chlorine incorporated in place of oxygen in a low-density amorphous InGaZnO4 network (mass density 5.24 g/cm³), at an O site originally bonded to Ga at 1.84 Å, Ga at 1.84 Å, Zn at 2.04 Å, Fermi level at the conduction band minimum, against ½Cl2 and ½O2 by DFT-r2SCAN (remark: a learned potential made the glass; not checked against measurements; one site in one model) -> energy required to form the defect in charge state +1 1.64 eV
(101) face of α-cristobalite (SiO2) bearing 4.9 single silanols (≡Si–OH) per square nanometre, reaction O-GaMe2* + O → O-GaMe(CH2)* + OH (hydrogen abstraction by a radical; following O-H* + GaMe3 → O-GaMe2* + CH4; the grafted Ga is bonded to one O and one OH of the surface), 1.63 nm² cell by r2SCAN+rVV10 (remark: no other adsorption site was searched) -> ZPE correction to the pre-reaction adsorption energy 0.03 eV